{"formula": "LiTiF5", "sg": "C2/c", "case": "F vacancy, site 8f at 0.03 0.26 0.46", "xc": "r2SCAN with HSE06 band edges", "remark": "further charges may be stable; Its formation energy is below zero at every Fermi level, so either the crystal takes up this defect in bulk, or a competing phase that would limit it isn't listed", "number of unpaired spins in charge state +1": 0.00, "number of unpaired spins in charge state 0": 1}
{"formula": "Ca5VO6", "sg": "C2/m", "case": "(131) surface, ending in Ca5VO6 over Ca5VO6, from the bulk band edges", "xc": "HSE06", "ionisation energy [eV]": 2.64}
{"formula": "ordered W0.5Mo0.5Se2", "sg": "P-3m1", "case": "(0001) surface plane, outermost layer Se, subsurface Mo, Se, Se and W", "xc": "r2SCAN+rVV10", "calculated surface bandgap E_g [eV]": 0.99}
{"formula": "Cs2MnBr4", "sg": "Pnma", "case": "(100) surface plane, outermost layer Cs, subsurface 2 Br, Br, Mn and Cs", "xc": "r2SCAN+U+rVV10", "Mn magnetic moment (topmost sites, within atomic spheres) [Bohr magnetons]": 4.39}
{"formula": "AgNbO(SeO3)2", "sg": "Cmcm", "case": "(110) surface, ending in O over half a plane of Ag, Se and 3 O", "xc": "r2SCAN+rVV10", "shift of the outer O atoms toward the vacuum, relative to the slab midplane [Å]": 0.33}
{"formula": "ScPSe3S", "sg": "P-1", "case": "substitutional Mg impurity at the Sc site", "xc": "DD-RSH-CAM", "remark": "further charges may be stable", "acceptor ionization energy (0/-1) [eV]": 0.74, "(0/-1) acceptor level below the conduction band [eV]": 1.61}
{"formula": "zircon-type ZrSiO4", "case": "complex formed by a substitutional La impurity at the Zr site and a substitutional P impurity at the Si site", "xc": "r2SCAN", "metastable acceptor ionization energy (0/-1) [eV]": 5.26, "metastable (-1/-2) double acceptor level above the valence band [eV]": 4.70}
{"formula": "Y4Zr3O12", "sg": "P1", "case": "(12-3) surface, ending in Y4Zr3O12 over Y4Zr3O12, from the bulk band edges", "xc": "HSE06", "EA [eV]": 0.59}
{"formula": "Ca4LaO(BO3)3", "sg": "Cm", "case": "B vacancy", "xc": "HSE06", "remark": "further charges may be stable", "(+2/+1) double donor level above the valence band [eV]": 0.56, "(+2/+1) double donor level below the conduction band [eV]": 5.50, "(+1/-1) transition level above the valence band [eV]": 1.97, "(+1/-1) transition level below the conduction band [eV]": 4.09, "(-1/-3) transition level above the valence band [eV]": 2.85, "(-1/-3) transition level below the conduction band [eV]": 3.21}
{"formula": "Hg2BeTe3", "sg": "Cmc21", "case": "substitutional La impurity at the Hg site, in the growth that favours it most", "xc": "r2SCAN+rVV10 with HSE06 band edges", "remark": "further charges may be stable", "defect formation energy with E_F halfway between the VBM and CBM [eV]": 1.65}
{"formula": "ScPdZn", "sg": "Cmcm", "case": "(010) surface plane, outermost layer Pd, subsurface Sc", "xc": "r2SCAN", "E_vac − E_F [eV]": 3.82}
{"formula": "orthorhombic Y2Mo3O12", "sg": "Pbcn", "case": "(100) surface, ending in O over O and MoO", "xc": "r2SCAN", "energy of occupied surface states above the valence band maximum [eV]": 0.38, "direction-averaged surface stress (tensile positive) [N/m]": 0.5}